First-principles data

- pristine C54 TiSi₂(001), surface Ti atom (bonded to 8 Si, and to N of the adsorbate; level with the adsorbate-free surface's top heavy atom) beside intact adsorbed pyrrole, coverage 0.64 × 10¹⁴ cm⁻²: r2SCAN ΔSCF on r2SCAN+rVV10 geometries (remark: its lab check passed, but had no case like this; the thin slab distorts; the surface is metastable, as it has a lower form; its calibration, in a metal, may not carry over) core-level Ti 2p3/2 binding energy (from the Fermi level, calibrated to one measured line) 453.91 eV
- bare TiN(100), surface Ti atom (bonded to 5 N, and to Cl of the adsorbate; 0.1 Å below the adsorbate-free surface's top heavy atom; one of 2 alike) beside the adsorbed product of the step HfCl3* → HfCl2* + Cl* (earlier: HfCl4 dissociates at its bond to Cl), coverage 0.86 per nm²: PBEsol ΔSCF on r2SCAN+rVV10 geometries (remark: its lab check passed, but had no case like this; its calibration, in a metal, may not carry over; the product may have lower forms) core-level Ti 2p3/2 binding energy (from the Fermi level, calibrated to one measured line) 454.79 eV
- amorphous HfO2 between TiN(001) electrodes with 5.2 more O per nm², Ti atom (bonded to 5 N at 2.04 to 2.13 Å and 1 O at 2.20 Å; bonded to the added O; 2.2 Å into the electrode from the electrode's outer plane) at interstitial O (2.3 Å into the electrode from the electrode's outer plane) in a stack: PBEsol ΔSCF on r2SCAN geometries (remark: atoms' shifts narrowly missed their lab check; one small model of the interface; the stack has a lower, rebuilt form; includes a wider rearrangement of the stack) core-level Ti 2p3/2 binding energy (from the Fermi level, calibrated to one measured line) 455.78 eV, core-level Ti 2p binding-energy shift (relative to the mean line inside the electrode without the defect) 0.28 eV, initial-state part of the Ti 2p shift (relative to the mean line inside the electrode without the defect) 0.32 eV, final-state (screening) part of the Ti 2p shift (relative to the mean line inside the electrode without the defect) -0.04 eV
- hydroxylated anatase TiO2(001), with 4.7 terminal OH per nm², Ti atom (in Cl3Ti; bonded to 3 Cl, and to 2 O of the surface) of the adsorbed product of the step O-H* + TiCl4 → O-TiCl3* + HCl, coverage 0.78 per nm²: r2SCAN ΔSCF on r2SCAN+rVV10 geometries (remark: its lab check passed, but had no case like this; the real surface's full reconstruction is left out; its calibration, in a metal, may not carry over; the product may have lower forms; less sure, as electrons probably drifted into a level that the hole pulls down; less sure for a transition metal in a compound) core-level Ti 2p3/2 binding energy (from the vacuum level of the adsorbate-free surface, calibrated to one measured line) 463.38 eV
- orthorhombic Hf0.5Zr0.5O2 between TiN(111) electrodes with 5.6 more O per nm², Ti atom (bonded to 3 N at 2.06 to 2.13 Å, 1 C at 2.08 Å and 2 O at 2.14 to 2.23 Å; bonded to the added C; in the electrode's outer plane that the polarization points towards) at C on O's site (1.4 Å outside the electrode's outer plane that the polarization points towards) in a stack: LAK ΔSCF on r2SCAN geometries (remark: atoms' shifts narrowly missed their lab check; one small model of the interface; the oxide has a head-to-head domain wall) core-level Ti 2p3/2 binding energy (from the Fermi level, calibrated to one measured line) 454.66 eV, core-level Ti 2p binding-energy shift (relative to the mean line inside the electrode without the defect) -0.36 eV
- monoclinic HfO₂(001) slab confined between the (001) faces of two Ti₃AlC electrodes, Ti atom (bonded to 1 O at 1.94 Å, 1 C at 2.09 Å and 4 Al at 2.75 to 3.05 Å; in the electrode's outer plane) in a stack: LAK ΔSCF on r2SCAN geometries (remark: atoms' shifts narrowly missed their lab check; one small model of the interface; the stack's own moments are left out) core-level Ti 2p3/2 binding energy (from the Fermi level, calibrated to one measured line) 454.50 eV, core-level Ti 2p binding-energy shift (relative to the mean line inside the electrode) 0.39 eV
- amorphous HfO2 and amorphous SiO2 between TiN(001) electrodes with 1.7 more O per nm², Ti atom (bonded to 5 N at 1.98 to 2.12 Å; in the electrode's outer plane against the amorphous SiO2) in a stack: r2SCAN ΔSCF (remark: atoms' shifts narrowly missed their lab check; one small model of the interface) core-level Ti 2p3/2 binding energy (from the Fermi level, calibrated to one measured line) 455.31 eV, core-level Ti 2p binding-energy shift (relative to the mean line inside the electrode) 0.19 eV